Relaxed structures from a DFT study of Zr at the coincidence interface of Mo(110) with Si-terminated 3C-SiC(111)

They can include metastable forms and reference structures, such as a clean host or a free molecule. Learned potentials proposed many of the starting structures, and made any amorphous part.

A periodic cell (C40Mo69Si40Zr), relaxed in r2SCAN with the first 32 atoms held:
150
Lattice="-2.7286 7.7175 0 -10.9142 0 0 0.1092 -0.5503 23.1472" pbc="T T T"
Si -10.949 0.038 20.033
Si -5.492 0.038 20.033
Si -10.917 6.227 20.016
Si -5.46 6.227 20.016
Si -8.182 1.572 20.094
Si -2.725 1.572 20.094
Si -10.912 3.148 20.081
Si -5.455 3.148 20.081
Si -8.202 4.701 20.083
Si -2.745 4.701 20.083
C -7.278 0.025 20.551
C -1.821 0.025 20.551
C -10.006 4.699 20.576
C -4.549 4.699 20.576
C -12.711 6.24 20.667
C -7.254 6.24 20.667
C -10.028 1.592 20.796
C -4.571 1.592 20.796
C -7.26 3.145 20.77
C -1.803 3.145 20.77
Mo -10.318 -0.107 22.623
Mo -4.861 -0.107 22.623
Mo -8.581 2.448 22.64
Mo -3.124 2.448 22.64
Mo -12.339 5.031 22.587
Mo -6.882 5.031 22.587
Mo -7.63 -0.115 22.688
Mo -2.173 -0.115 22.688
Mo -11.343 2.441 22.689
Mo -5.886 2.441 22.689
Mo -9.587 5.02 22.696
Mo -4.13 5.02 22.696
Mo -9.601 1.704 1.717
Mo -6.864 1.72 1.676
Mo -4.138 1.705 1.715
Mo -1.406 1.721 1.682
Mo -10.542 4.269 1.669
Mo -7.808 4.289 1.705
Mo -5.083 4.268 1.67
Mo -2.352 4.292 1.712
Mo -11.454 6.838 1.706
Mo -5.988 6.84 1.712
Mo -8.688 6.857 1.718
Mo -3.237 6.857 1.72
Mo -10.527 0.417 3.924
Mo -7.789 0.407 3.923
Mo -5.06 0.412 3.915
Mo -2.332 0.412 3.949
Mo -11.434 2.989 3.921
Mo -8.696 2.99 3.91
Mo -5.962 2.989 3.919
Mo -3.237 2.987 3.918
Mo -12.331 5.548 3.923
Mo -9.603 5.561 3.931
Mo -6.861 5.551 3.913
Mo -4.147 5.57 3.943
Mo -9.647 1.719 6.124
Mo -6.866 1.704 6.099
Mo -7.771 4.244 6.149
Mo -5.035 4.26 6.145
Mo -11.435 6.833 6.102
Mo -8.649 6.809 6.106
Mo -5.963 6.842 6.133
Mo -4.165 1.706 6.151
Mo -1.412 1.705 6.152
Mo -10.491 4.258 6.153
Mo -2.322 4.262 6.163
Mo -3.225 6.842 6.157
Mo -7.818 0.429 8.089
Mo -5.086 0.371 8.367
Mo -2.408 0.44 8.364
Mo -8.68 2.945 8.425
Mo -5.934 2.919 8.444
Mo -11.378 2.972 8.43
Mo -3.242 2.991 8.418
Mo -6.799 5.449 8.399
Mo -12.223 5.509 8.429
Mo -9.504 5.555 8.385
Mo -4.077 5.6 8.408
Mo -10.554 0.382 8.454
Zr -7.319 0.027 10.542
Mo -1.653 -0.03 10.632
Mo -10.045 1.673 10.644
Mo -4.497 1.671 10.627
Mo -1.912 3.201 10.646
Mo -10.194 4.626 10.615
Mo -4.747 4.642 10.62
Mo -7.398 6.322 10.647
Mo -7.373 3.336 10.658
Mo -13.027 6.204 10.671
Si -2.788 1.602 12.538
Si -8.291 1.66 12.546
Si -5.563 3.149 12.53
Si -11.024 3.158 12.547
Si -8.299 4.748 12.533
Si -11.04 6.21 12.544
Si -5.532 6.25 12.528
Si -10.978 0.073 12.575
Si -5.503 0.085 12.554
Si -2.851 4.682 12.561
C -7.36 0.082 13.108
C -1.882 0.069 13.176
C -10.09 1.627 13.168
C -4.612 1.626 13.15
C -7.367 3.186 13.157
C -1.904 3.152 13.17
C -10.096 4.696 13.167
C -4.646 4.688 13.165
C -12.825 6.228 13.186
C -7.342 6.261 13.173
Si -7.335 0.066 15.023
Si -4.601 1.615 15.046
Si -7.339 3.159 15.045
Si -1.875 0.062 15.06
Si -10.066 1.612 15.058
Si -1.881 3.147 15.058
Si -10.063 4.691 15.054
Si -4.611 4.693 15.053
Si -12.792 6.23 15.063
Si -7.324 6.24 15.054
C -9.14 0.068 15.639
C -3.684 0.073 15.648
C -6.42 1.608 15.639
C -9.139 6.239 15.64
C -0.962 1.605 15.664
C -9.146 3.152 15.66
C -3.69 3.153 15.661
C -11.871 4.683 15.653
C -6.416 4.689 15.652
C -3.684 6.232 15.658
Si -9.12 0.059 17.541
Si -3.666 0.061 17.545
Si -6.399 4.684 17.549
Si -9.128 6.228 17.548
Si -6.406 1.602 17.553
Si -0.948 1.602 17.566
Si -9.131 3.149 17.566
Si -3.675 3.149 17.567
Si -11.854 4.682 17.55
Si -3.671 6.224 17.557
C -10.922 0.059 18.146
C -5.468 0.061 18.143
C -10.943 6.227 18.116
C -5.488 6.228 18.119
C -8.221 1.612 18.176
C -2.765 1.613 18.18
C -10.944 3.131 18.176
C -5.49 3.131 18.172
C -8.196 4.684 18.164
C -2.737 4.681 18.168

A periodic cell (C40Mo69Si40Zr), relaxed in r2SCAN with the first 32 atoms held:
150
Lattice="-2.7286 7.7175 0 -10.9142 0 0 0.1092 -0.5503 23.1472" pbc="T T T"
Si -10.949 0.038 20.033
Si -5.492 0.038 20.033
Si -10.917 6.227 20.016
Si -5.46 6.227 20.016
Si -8.182 1.572 20.094
Si -2.725 1.572 20.094
Si -10.912 3.148 20.081
Si -5.455 3.148 20.081
Si -8.202 4.701 20.083
Si -2.745 4.701 20.083
C -7.278 0.025 20.551
C -1.821 0.025 20.551
C -10.006 4.699 20.576
C -4.549 4.699 20.576
C -12.711 6.24 20.667
C -7.254 6.24 20.667
C -10.028 1.592 20.796
C -4.571 1.592 20.796
C -7.26 3.145 20.77
C -1.803 3.145 20.77
Mo -10.318 -0.107 22.623
Mo -4.861 -0.107 22.623
Mo -8.581 2.448 22.64
Mo -3.124 2.448 22.64
Mo -12.339 5.031 22.587
Mo -6.882 5.031 22.587
Mo -7.63 -0.115 22.688
Mo -2.173 -0.115 22.688
Mo -11.343 2.441 22.689
Mo -5.886 2.441 22.689
Mo -9.587 5.02 22.696
Mo -4.13 5.02 22.696
Mo -9.609 1.715 1.715
Mo -6.871 1.73 1.678
Mo -4.149 1.714 1.714
Mo -1.414 1.731 1.678
Mo -10.552 4.282 1.669
Mo -7.816 4.301 1.706
Mo -5.092 4.281 1.669
Mo -2.359 4.299 1.707
Mo -11.46 6.849 1.709
Mo -8.699 6.87 1.719
Mo -6.001 6.852 1.709
Mo -3.241 6.87 1.725
Mo -10.544 0.436 3.918
Mo -7.812 0.434 3.942
Mo -5.08 0.435 3.915
Mo -2.347 0.431 3.941
Mo -11.447 3.007 3.923
Mo -8.715 3.012 3.903
Mo -5.983 3.006 3.914
Mo -3.25 3.012 3.91
Mo -12.344 5.579 3.924
Mo -9.624 5.594 3.93
Mo -6.881 5.576 3.924
Mo -4.161 5.593 3.934
Mo -9.646 1.74 6.144
Mo -6.898 1.726 6.109
Mo -4.169 1.723 6.128
Mo -1.443 1.733 6.145
Mo -10.525 4.304 6.121
Mo -7.807 4.303 6.115
Mo -5.047 4.288 6.13
Mo -11.448 6.881 6.139
Mo -8.713 6.87 6.145
Mo -5.995 6.878 6.137
Mo -2.343 4.293 6.152
Mo -3.252 6.871 6.152
Mo -8.78 3 8.279
Mo -5.905 3.037 8.27
Mo -10.61 0.403 8.43
Mo -5.169 0.441 8.415
Mo -7.894 0.509 8.378
Mo -2.459 0.493 8.393
Mo -11.416 2.998 8.409
Mo -3.262 3.034 8.412
Mo -12.267 5.516 8.387
Mo -6.824 5.515 8.36
Mo -9.547 5.626 8.402
Mo -4.101 5.652 8.413
Mo -7.171 -0.17 10.649
Mo -9.993 1.584 10.631
Mo -4.445 1.594 10.614
Zr -7.328 3.126 10.575
Mo -1.869 3.13 10.631
Mo -10.228 4.606 10.604
Mo -4.666 4.619 10.619
Mo -12.941 6.222 10.646
Mo -7.4 6.358 10.62
Mo -1.66 -0.025 10.653
Si -2.755 1.567 12.547
Si -10.972 3.106 12.532
Si -8.28 4.723 12.532
Si -2.794 4.657 12.538
Si -10.994 6.198 12.547
Si -5.514 6.208 12.514
Si -10.958 0.022 12.577
Si -5.508 0.062 12.553
Si -8.257 1.533 12.553
Si -5.481 3.125 12.55
C -7.33 3.123 13.109
C -7.326 0.02 13.173
C -1.86 0.025 13.175
C -10.057 1.567 13.165
C -4.577 1.584 13.156
C -1.859 3.116 13.162
C -10.07 4.659 13.157
C -4.592 4.668 13.162
C -12.782 6.196 13.183
C -7.322 6.232 13.17
Si -7.317 3.125 15.021
Si -4.583 4.672 15.05
Si -7.312 0.03 15.056
Si -1.855 0.035 15.058
Si -10.045 1.581 15.057
Si -4.58 1.584 15.052
Si -1.857 3.122 15.052
Si -10.046 4.665 15.05
Si -12.766 6.205 15.064
Si -7.305 6.216 15.052
C -9.122 0.043 15.65
C -6.399 1.583 15.644
C -9.125 3.126 15.649
C -6.396 4.661 15.638
C -3.663 0.047 15.652
C -0.943 1.58 15.661
C -3.669 3.129 15.656
C -11.851 4.658 15.654
C -9.117 6.206 15.651
C -3.661 6.21 15.658
Si -9.111 0.044 17.547
Si -3.654 0.046 17.547
Si -6.387 4.667 17.542
Si -6.394 1.59 17.555
Si -0.937 1.588 17.564
Si -9.118 3.134 17.561
Si -3.663 3.134 17.565
Si -11.842 4.667 17.55
Si -9.114 6.209 17.553
Si -3.659 6.21 17.557
C -10.914 0.047 18.148
C -5.458 0.048 18.144
C -10.933 6.213 18.117
C -5.478 6.213 18.117
C -8.211 1.6 18.176
C -2.755 1.6 18.179
C -10.933 3.118 18.174
C -5.478 3.119 18.171
C -8.183 4.668 18.165
C -2.727 4.668 18.167

A periodic cell (C40Mo69Si40Zr), relaxed in r2SCAN with the first 32 atoms held:
150
Lattice="-2.7286 7.7175 0 -10.9142 0 0 0.1092 -0.5503 23.1472" pbc="T T T"
Si -10.949 0.038 20.033
Si -5.492 0.038 20.033
Si -10.917 6.227 20.016
Si -5.46 6.227 20.016
Si -8.182 1.572 20.094
Si -2.725 1.572 20.094
Si -10.912 3.148 20.081
Si -5.455 3.148 20.081
Si -8.202 4.701 20.083
Si -2.745 4.701 20.083
C -7.278 0.025 20.551
C -1.821 0.025 20.551
C -10.006 4.699 20.576
C -4.549 4.699 20.576
C -12.711 6.24 20.667
C -7.254 6.24 20.667
C -10.028 1.592 20.796
C -4.571 1.592 20.796
C -7.26 3.145 20.77
C -1.803 3.145 20.77
Mo -10.318 -0.107 22.623
Mo -4.861 -0.107 22.623
Mo -8.581 2.448 22.64
Mo -3.124 2.448 22.64
Mo -12.339 5.031 22.587
Mo -6.882 5.031 22.587
Mo -7.63 -0.115 22.688
Mo -2.173 -0.115 22.688
Mo -11.343 2.441 22.689
Mo -5.886 2.441 22.689
Mo -9.587 5.02 22.696
Mo -4.13 5.02 22.696
Mo -9.614 1.72 1.719
Mo -6.876 1.733 1.677
Mo -4.155 1.718 1.716
Mo -1.419 1.732 1.683
Mo -10.559 4.284 1.669
Mo -7.822 4.304 1.706
Mo -5.098 4.285 1.669
Mo -2.364 4.302 1.709
Mo -11.467 6.854 1.713
Mo -8.705 6.873 1.72
Mo -6.005 6.856 1.709
Mo -3.245 6.874 1.722
Mo -10.554 0.44 3.925
Mo -7.823 0.439 3.936
Mo -5.096 0.446 3.916
Mo -2.36 0.441 3.942
Mo -11.457 3.014 3.929
Mo -8.73 3.012 3.903
Mo -5.998 3.012 3.921
Mo -3.262 3.015 3.909
Mo -12.354 5.582 3.932
Mo -9.637 5.596 3.933
Mo -6.898 5.583 3.911
Mo -4.174 5.597 3.937
Mo -9.656 1.742 6.149
Mo -6.927 1.748 6.128
Mo -4.196 1.742 6.147
Mo -1.459 1.738 6.146
Mo -10.524 4.296 6.142
Mo -7.825 4.298 6.127
Mo -5.054 4.29 6.118
Mo -11.476 6.884 6.136
Mo -8.751 6.891 6.123
Mo -6.003 6.897 6.111
Mo -2.37 4.296 6.156
Mo -3.275 6.874 6.156
Mo -6.88 5.498 8.172
Mo -10.626 0.428 8.424
Mo -7.923 0.514 8.382
Mo -5.195 0.465 8.374
Mo -2.494 0.477 8.415
Mo -11.426 3.001 8.409
Mo -8.751 3.042 8.428
Mo -5.976 3.017 8.395
Mo -3.29 3.03 8.408
Mo -12.316 5.516 8.379
Mo -9.597 5.648 8.383
Mo -4.14 5.649 8.421
Mo -9.927 1.587 10.629
Mo -4.49 1.64 10.633
Mo -7.323 3.066 10.642
Mo -1.866 3.128 10.635
Mo -10.203 4.583 10.607
Mo -4.649 4.555 10.624
Mo -12.907 6.266 10.637
Zr -7.291 6.27 10.576
Mo -7.176 -0.064 10.651
Mo -1.607 -0.003 10.666
Si -8.21 1.553 12.55
Si -2.758 1.558 12.527
Si -10.963 3.093 12.535
Si -5.512 3.123 12.536
Si -8.254 4.622 12.524
Si -2.768 4.654 12.531
Si -10.949 6.194 12.525
Si -10.913 0.03 12.585
Si -5.502 0.06 12.569
Si -5.431 6.202 12.553
C -7.292 6.198 13.114
C -7.307 0.02 13.178
C -1.82 0.037 13.178
C -10.019 1.573 13.163
C -4.575 1.587 13.154
C -7.307 3.101 13.165
C -1.847 3.103 13.156
C -10.047 4.64 13.152
C -4.563 4.647 13.167
C -12.748 6.193 13.176
Si -4.57 1.584 15.047
Si -1.844 3.117 15.047
Si -10.032 4.659 15.044
Si -7.292 6.203 15.024
Si -7.301 0.029 15.059
Si -1.835 0.037 15.059
Si -10.025 1.58 15.057
Si -7.301 3.115 15.052
Si -4.566 4.66 15.053
Si -12.748 6.201 15.058
C -3.652 0.039 15.635
C -11.838 4.654 15.65
C -6.381 4.658 15.639
C -9.102 6.201 15.64
C -9.11 0.039 15.651
C -6.385 1.575 15.656
C -0.925 1.58 15.661
C -9.113 3.124 15.658
C -3.654 3.122 15.66
C -3.647 6.206 15.653
Si -9.104 0.042 17.547
Si -3.648 0.041 17.539
Si -11.835 4.665 17.548
Si -6.379 4.667 17.543
Si -9.104 6.206 17.548
Si -6.385 1.585 17.561
Si -0.928 1.586 17.564
Si -9.112 3.132 17.566
Si -3.654 3.131 17.566
Si -3.65 6.207 17.555
C -10.907 0.045 18.148
C -5.45 0.044 18.144
C -10.925 6.211 18.115
C -5.47 6.212 18.115
C -8.205 1.598 18.177
C -2.749 1.596 18.176
C -10.927 3.117 18.176
C -5.471 3.118 18.172
C -8.176 4.667 18.165
C -2.72 4.667 18.167

A periodic cell (C40Mo69Si40Zr), relaxed in r2SCAN with the first 32 atoms held:
150
Lattice="-2.7286 7.7175 0 -10.9142 0 0 0.1092 -0.5503 23.1472" pbc="T T T"
Si -10.949 0.038 20.033
Si -5.492 0.038 20.033
Si -10.917 6.227 20.016
Si -5.46 6.227 20.016
Si -8.182 1.572 20.094
Si -2.725 1.572 20.094
Si -10.912 3.148 20.081
Si -5.455 3.148 20.081
Si -8.202 4.701 20.083
Si -2.745 4.701 20.083
C -7.278 0.025 20.551
C -1.821 0.025 20.551
C -10.006 4.699 20.576
C -4.549 4.699 20.576
C -12.711 6.24 20.667
C -7.254 6.24 20.667
C -10.028 1.592 20.796
C -4.571 1.592 20.796
C -7.26 3.145 20.77
C -1.803 3.145 20.77
Mo -10.318 -0.107 22.623
Mo -4.861 -0.107 22.623
Mo -8.581 2.448 22.64
Mo -3.124 2.448 22.64
Mo -12.339 5.031 22.587
Mo -6.882 5.031 22.587
Mo -7.63 -0.115 22.688
Mo -2.173 -0.115 22.688
Mo -11.343 2.441 22.689
Mo -5.886 2.441 22.689
Mo -9.587 5.02 22.696
Mo -4.13 5.02 22.696
Mo -9.614 1.712 1.717
Mo -6.877 1.729 1.679
Mo -4.155 1.711 1.716
Mo -1.42 1.73 1.677
Mo -10.556 4.28 1.671
Mo -7.824 4.296 1.708
Mo -5.1 4.279 1.669
Mo -2.363 4.297 1.707
Mo -11.464 6.848 1.707
Mo -6.009 6.85 1.711
Mo -8.705 6.867 1.721
Mo -3.247 6.866 1.72
Mo -10.544 0.441 3.909
Mo -7.817 0.43 3.941
Mo -5.099 0.438 3.918
Mo -2.355 0.427 3.941
Mo -11.451 3.006 3.92
Mo -8.718 3.009 3.913
Mo -5.999 3.003 3.923
Mo -3.263 3.007 3.909
Mo -12.356 5.578 3.929
Mo -9.635 5.591 3.935
Mo -6.897 5.574 3.922
Mo -4.175 5.587 3.93
Mo -9.655 1.725 6.141
Mo -6.918 1.728 6.146
Mo -4.191 1.724 6.135
Mo -1.455 1.728 6.133
Mo -10.527 4.286 6.137
Mo -7.828 4.29 6.136
Mo -5.077 4.277 6.12
Mo -2.349 4.277 6.124
Mo -11.471 6.874 6.139
Mo -8.731 6.867 6.142
Mo -6.027 6.884 6.112
Mo -3.277 6.858 6.154
Mo -6.865 5.51 8.345
Mo -4.108 5.692 8.263
Mo -10.62 0.443 8.421
Mo -5.172 0.408 8.416
Mo -7.937 0.479 8.399
Mo -2.463 0.499 8.397
Mo -11.416 3.01 8.387
Mo -8.751 3.025 8.405
Mo -5.984 2.982 8.359
Mo -3.286 3.007 8.373
Mo -12.307 5.505 8.373
Mo -9.595 5.63 8.407
Mo -9.92 1.626 10.618
Mo -4.493 1.552 10.632
Mo -7.367 3.107 10.634
Mo -1.844 3.058 10.62
Mo -10.201 4.599 10.611
Zr -4.694 4.609 10.566
Mo -12.815 6.341 10.624
Mo -7.462 6.287 10.613
Mo -7.11 -0.058 10.652
Mo -1.661 0.003 10.662
Si -8.215 1.557 12.545
Si -2.762 1.584 12.541
Si -10.958 3.111 12.537
Si -8.235 4.667 12.507
Si -2.744 4.677 12.52
Si -10.948 6.209 12.534
Si -5.519 6.251 12.549
Si -10.937 0.039 12.568
Si -5.485 0.03 12.578
Si -5.528 3.076 12.557
C -10.037 4.656 13.147
C -4.589 4.662 13.115
C -7.3 0.03 13.175
C -1.845 0.051 13.179
C -10.03 1.577 13.158
C -4.573 1.567 13.166
C -7.323 3.109 13.159
C -1.842 3.123 13.158
C -12.748 6.214 13.174
C -7.314 6.205 13.18
Si -7.311 3.123 15.049
Si -1.845 3.124 15.048
Si -10.032 4.667 15.042
Si -4.575 4.667 15.023
Si -7.302 0.036 15.059
Si -1.843 0.04 15.06
Si -10.03 1.585 15.052
Si -4.572 1.579 15.057
Si -12.751 6.21 15.056
Si -7.301 6.206 15.06
C -3.66 3.129 15.649
C -11.84 4.661 15.647
C -6.383 4.658 15.642
C -3.652 6.208 15.645
C -9.112 0.047 15.65
C -3.654 0.042 15.652
C -6.39 1.582 15.657
C -0.93 1.584 15.659
C -9.119 3.129 15.658
C -9.111 6.208 15.654
Si -9.106 0.046 17.546
Si -3.648 0.044 17.547
Si -11.837 4.668 17.546
Si -6.378 4.667 17.544
Si -3.653 6.208 17.55
Si -6.388 1.589 17.562
Si -0.93 1.589 17.562
Si -9.115 3.135 17.565
Si -3.657 3.136 17.56
Si -9.111 6.209 17.555
C -10.91 0.046 18.146
C -5.452 0.047 18.146
C -10.93 6.214 18.118
C -5.471 6.213 18.116
C -8.207 1.601 18.178
C -2.75 1.601 18.177
C -10.93 3.12 18.175
C -5.472 3.119 18.173
C -8.178 4.669 18.165
C -2.722 4.669 18.165

A periodic cell (C40Mo69Si40Zr), relaxed in r2SCAN with the first 32 atoms held:
150
Lattice="-2.7286 7.7175 0 -10.9142 0 0 0.1092 -0.5503 23.1472" pbc="T T T"
Si -10.949 0.038 20.033
Si -5.492 0.038 20.033
Si -10.917 6.227 20.016
Si -5.46 6.227 20.016
Si -8.182 1.572 20.094
Si -2.725 1.572 20.094
Si -10.912 3.148 20.081
Si -5.455 3.148 20.081
Si -8.202 4.701 20.083
Si -2.745 4.701 20.083
C -7.278 0.025 20.551
C -1.821 0.025 20.551
C -10.006 4.699 20.576
C -4.549 4.699 20.576
C -12.711 6.24 20.667
C -7.254 6.24 20.667
C -10.028 1.592 20.796
C -4.571 1.592 20.796
C -7.26 3.145 20.77
C -1.803 3.145 20.77
Mo -10.318 -0.107 22.623
Mo -4.861 -0.107 22.623
Mo -8.581 2.448 22.64
Mo -3.124 2.448 22.64
Mo -12.339 5.031 22.587
Mo -6.882 5.031 22.587
Mo -7.63 -0.115 22.688
Mo -2.173 -0.115 22.688
Mo -11.343 2.441 22.689
Mo -5.886 2.441 22.689
Mo -9.587 5.02 22.696
Mo -4.13 5.02 22.696
Mo -9.604 1.712 1.718
Mo -6.869 1.728 1.679
Mo -4.146 1.714 1.714
Mo -1.408 1.73 1.679
Mo -10.545 4.28 1.669
Mo -7.813 4.297 1.705
Mo -5.091 4.279 1.669
Mo -2.354 4.297 1.708
Mo -11.456 6.847 1.707
Mo -5.997 6.848 1.711
Mo -8.693 6.868 1.718
Mo -3.237 6.867 1.72
Mo -10.528 0.429 3.919
Mo -7.796 0.424 3.943
Mo -5.076 0.432 3.916
Mo -2.34 0.425 3.938
Mo -11.441 3.001 3.925
Mo -8.708 3.006 3.906
Mo -5.981 3.005 3.919
Mo -3.245 3.006 3.909
Mo -12.334 5.571 3.924
Mo -9.62 5.58 3.927
Mo -6.882 5.574 3.921
Mo -4.15 5.583 3.932
Mo -9.633 1.727 6.143
Mo -6.904 1.735 6.112
Mo -4.168 1.734 6.125
Mo -1.42 1.723 6.123
Mo -10.499 4.286 6.138
Mo -7.798 4.287 6.14
Mo -5.053 4.289 6.126
Mo -11.435 6.868 6.136
Mo -8.692 6.867 6.149
Mo -5.967 6.862 6.112
Mo -3.236 6.858 6.141
Mo -2.335 4.282 6.158
Mo -5.152 0.365 8.288
Mo -2.412 0.478 8.34
Mo -10.578 0.411 8.42
Mo -7.882 0.484 8.354
Mo -11.387 2.985 8.409
Mo -8.714 3.001 8.405
Mo -5.947 3.008 8.358
Mo -3.238 3.034 8.36
Mo -12.252 5.508 8.392
Mo -6.809 5.498 8.391
Mo -9.554 5.603 8.405
Mo -4.085 5.637 8.403
Mo -7.192 -0.143 10.632
Mo -1.675 -0.086 10.616
Mo -9.935 1.616 10.629
Zr -4.491 1.614 10.583
Mo -1.849 3.191 10.642
Mo -7.385 3.251 10.618
Mo -10.224 4.592 10.598
Mo -4.729 4.666 10.622
Mo -12.962 6.246 10.643
Mo -7.471 6.238 10.645
Si -8.219 1.579 12.511
Si -10.977 3.118 12.539
Si -8.282 4.685 12.548
Si -2.827 4.672 12.525
Si -11 6.203 12.539
Si -5.541 6.247 12.52
Si -10.961 0.048 12.567
Si -5.534 0.028 12.582
Si -2.73 1.585 12.572
Si -5.554 3.166 12.552
C -10.043 1.585 13.145
C -4.598 1.597 13.128
C -7.344 0.033 13.17
C -1.856 0.044 13.187
C -7.348 3.135 13.161
C -1.864 3.144 13.165
C -10.075 4.666 13.161
C -4.626 4.693 13.16
C -12.797 6.208 13.171
C -7.339 6.216 13.183
Si -10.044 1.591 15.045
Si -4.59 1.594 15.034
Si -7.328 3.132 15.05
Si -4.594 4.682 15.048
Si -7.325 0.042 15.055
Si -1.857 0.042 15.066
Si -1.861 3.137 15.053
Si -10.052 4.674 15.053
Si -12.774 6.214 15.056
Si -7.314 6.215 15.061
C -9.131 0.051 15.648
C -3.671 0.054 15.646
C -6.406 1.588 15.649
C -0.944 1.592 15.655
C -9.135 3.133 15.659
C -3.676 3.137 15.65
C -11.857 4.671 15.654
C -6.402 4.667 15.651
C -9.127 6.216 15.653
C -3.666 6.216 15.66
Si -9.116 0.05 17.545
Si -3.659 0.051 17.544
Si -6.39 4.672 17.548
Si -6.396 1.592 17.557
Si -0.938 1.594 17.561
Si -9.124 3.138 17.566
Si -3.667 3.138 17.561
Si -11.847 4.673 17.551
Si -9.12 6.214 17.554
Si -3.661 6.214 17.558
C -10.917 0.052 18.148
C -5.46 0.051 18.145
C -10.938 6.219 18.119
C -5.481 6.218 18.117
C -8.215 1.603 18.177
C -2.758 1.604 18.176
C -10.938 3.123 18.175
C -5.481 3.122 18.173
C -8.188 4.672 18.166
C -2.73 4.672 18.168

A periodic cell (C40Mo69Si40Zr), relaxed in r2SCAN with the first 32 atoms held:
150
Lattice="-2.7286 7.7175 0 -10.9142 0 0 0.1092 -0.5503 23.1472" pbc="T T T"
Si -10.949 0.038 20.033
Si -5.492 0.038 20.033
Si -10.917 6.227 20.016
Si -5.46 6.227 20.016
Si -8.182 1.572 20.094
Si -2.725 1.572 20.094
Si -10.912 3.148 20.081
Si -5.455 3.148 20.081
Si -8.202 4.701 20.083
Si -2.745 4.701 20.083
C -7.278 0.025 20.551
C -1.821 0.025 20.551
C -10.006 4.699 20.576
C -4.549 4.699 20.576
C -12.711 6.24 20.667
C -7.254 6.24 20.667
C -10.028 1.592 20.796
C -4.571 1.592 20.796
C -7.26 3.145 20.77
C -1.803 3.145 20.77
Mo -10.318 -0.107 22.623
Mo -4.861 -0.107 22.623
Mo -8.581 2.448 22.64
Mo -3.124 2.448 22.64
Mo -12.339 5.031 22.587
Mo -6.882 5.031 22.587
Mo -7.63 -0.115 22.688
Mo -2.173 -0.115 22.688
Mo -11.343 2.441 22.689
Mo -5.886 2.441 22.689
Mo -9.587 5.02 22.696
Mo -4.13 5.02 22.696
Mo -9.612 1.706 1.718
Mo -6.875 1.722 1.68
Mo -4.155 1.708 1.72
Mo -1.417 1.721 1.683
Mo -10.554 4.273 1.671
Mo -7.82 4.291 1.713
Mo -5.097 4.274 1.673
Mo -2.363 4.29 1.709
Mo -11.464 6.842 1.713
Mo -6.006 6.842 1.712
Mo -8.703 6.862 1.722
Mo -3.246 6.859 1.724
Mo -10.547 0.419 3.926
Mo -7.816 0.419 3.943
Mo -5.09 0.423 3.923
Mo -2.359 0.418 3.942
Mo -11.45 2.99 3.924
Mo -8.718 2.994 3.913
Mo -5.993 2.995 3.932
Mo -3.256 2.992 3.909
Mo -12.345 5.559 3.927
Mo -9.631 5.576 3.937
Mo -6.896 5.566 3.923
Mo -4.171 5.574 3.937
Mo -9.646 1.715 6.146
Mo -6.918 1.703 6.137
Mo -4.198 1.709 6.142
Mo -1.449 1.712 6.137
Mo -10.519 4.266 6.137
Mo -7.821 4.265 6.144
Mo -5.072 4.255 6.119
Mo -2.351 4.259 6.149
Mo -11.459 6.856 6.143
Mo -8.729 6.851 6.142
Mo -6.012 6.857 6.138
Mo -3.257 6.855 6.133
Mo -10.602 0.435 8.42
Mo -5.181 0.394 8.422
Mo -7.912 0.467 8.391
Mo -2.486 0.504 8.397
Mo -3.27 2.948 8.398
Mo -11.408 2.972 8.413
Mo -8.748 2.992 8.408
Mo -5.967 2.954 8.402
Mo -12.216 5.483 8.409
Mo -6.905 5.46 8.361
Mo -9.568 5.612 8.403
Zr -4.089 5.624 8.48
Mo -7.095 -0.088 10.648
Mo -9.951 1.642 10.638
Mo -4.478 1.607 10.63
Mo -7.355 3.161 10.618
Mo -1.897 3.257 10.622
Mo -10.17 4.619 10.624
Mo -7.386 6.292 10.618
Mo -1.638 0.032 10.652
Mo -4.839 4.514 10.706
Mo -12.841 6.318 10.655
Si -8.219 1.583 12.533
Si -2.756 1.601 12.524
Si -10.977 3.139 12.533
Si -8.243 4.688 12.514
Si -2.806 4.701 12.525
Si -10.966 6.226 12.529
Si -5.506 6.242 12.526
Si -10.944 0.065 12.578
Si -5.48 0.05 12.565
Si -5.528 3.115 12.562
C -1.863 3.15 13.149
C -10.047 4.679 13.146
C -7.307 0.049 13.16
C -1.85 0.062 13.168
C -10.037 1.606 13.152
C -4.577 1.593 13.152
C -7.324 3.132 13.159
C -4.6 4.683 13.155
C -12.772 6.23 13.171
C -7.311 6.223 13.173
Si -7.306 0.047 15.049
Si -10.035 1.6 15.047
Si -4.576 1.594 15.048
Si -7.314 3.134 15.049
Si -1.855 3.139 15.041
Si -10.036 4.68 15.04
Si -4.583 4.681 15.042
Si -1.85 0.052 15.052
Si -12.76 6.221 15.052
Si -7.302 6.218 15.054
C -9.116 0.058 15.643
C -3.659 0.055 15.647
C -11.845 4.673 15.644
C -6.39 4.67 15.648
C -9.114 6.22 15.649
C -3.658 6.222 15.648
C -6.393 1.591 15.652
C -0.937 1.597 15.651
C -9.123 3.14 15.656
C -3.665 3.139 15.652
Si -9.108 0.053 17.542
Si -3.651 0.052 17.544
Si -11.84 4.675 17.544
Si -6.383 4.674 17.546
Si -6.39 1.594 17.559
Si -0.933 1.596 17.558
Si -9.118 3.142 17.564
Si -3.66 3.141 17.562
Si -9.113 6.217 17.552
Si -3.656 6.217 17.551
C -10.912 0.054 18.144
C -5.454 0.053 18.145
C -10.932 6.221 18.116
C -5.474 6.22 18.116
C -8.209 1.606 18.176
C -2.752 1.606 18.176
C -10.933 3.126 18.173
C -5.475 3.124 18.173
C -8.182 4.675 18.166
C -2.724 4.675 18.164
